Simulation summary

Pt₃PdTe₈ [No. 12], Pd_Te⁰ center (site 3 of 3), simulation box of 36 atoms | DFT (r2SCAN) (remark: doubtful: the cell, or its vacuum, may be too small for this result) | average outward relaxation of the first-neighbor shell around the defect -0.090 angstrom | greatest distance moved by any host atom 0.634 angstrom
YScN₂ [No. 160], V_Sc⁰ center (site 2 of 4), simulation box of 48 atoms | DFT (r2SCAN) | average outward relaxation of the first-neighbor shell around the defect 0.179 angstrom | greatest distance moved by any host atom 0.181 angstrom
PdNi₅Se₈ [No. 119], V_Se⁰ center (next to 4 Ni), simulation box of 28 atoms | DFT (r2SCAN) | average outward relaxation of the first-neighbor shell around the defect 0.262 angstrom | greatest distance moved by any host atom 0.658 angstrom
kagome metal KV₃Sb₅, Vac_V⁰ center, simulation box of 27 atoms | DFT (r2SCAN) | average outward relaxation of the first-neighbor shell around the defect -0.018 angstrom | greatest distance moved by any host atom 0.159 angstrom
CdZn₅S₃Se₃ [No. 8], S_Se⁰ center (site 3 of 3), simulation box of 36 atoms | hybrid DFT (HSE06) | average outward relaxation of the first-neighbor shell around the defect -0.085 angstrom | greatest distance moved by any host atom 0.087 angstrom
InGa5P5As [Cm], neutral P vacancy (site 1 of 5), 36-atom cell | DFT (r2SCAN) | average outward relaxation of the first-neighbor shell around the defect -0.563 angstrom | greatest distance moved by any host atom 1.826 angstrom
Ni₄AuGa₃ [No. 123], V_Au⁰ center, simulation box of 32 atoms | DFT (r2SCAN) (remark: doubtful: the result may have an error that comes from the set-up or the analysis) | average outward relaxation of the first-neighbor shell around the defect -0.070 angstrom
NbRuCoAl [No. 99], Al_Nb⁰ center (next to 1 Al, 8 Co and 5 Nb), simulation box of 48 atoms | DFT (r2SCAN) (remark: not the ground state) | average outward relaxation of the first-neighbor shell around the defect -0.022 angstrom | greatest distance moved by any host atom 0.049 angstrom
Sr₂Pd₄Ga₃Al [No. 115], V_Sr⁰ center, simulation box of 40 atoms | DFT (r2SCAN) | average outward relaxation of the first-neighbor shell around the defect -0.033 angstrom | greatest distance moved by any host atom 0.135 angstrom
Ba₂LaPd₄Sn₃ [No. 115], V_Pd⁰ center (site 3 of 3), simulation box of 30 atoms | DFT (r2SCAN) | average outward relaxation of the first-neighbor shell around the defect 0.008 angstrom | greatest distance moved by any host atom 0.118 angstrom
ScGa₅Al₂N₈ [No. 8], V_N⁰ center (site 4 of 8), simulation box of 32 atoms | DFT (r2SCAN) | average outward relaxation of the first-neighbor shell around the defect -0.022 angstrom | greatest distance moved by any host atom 0.149 angstrom
MgMoPd₆ [No. 123], Mo_Pd⁰ center (next to 2 Mg, 2 Mo and 8 Pd), simulation box of 32 atoms | DFT (r2SCAN) | average outward relaxation of the first-neighbor shell around the defect -0.008 angstrom | greatest distance moved by any host atom 0.118 angstrom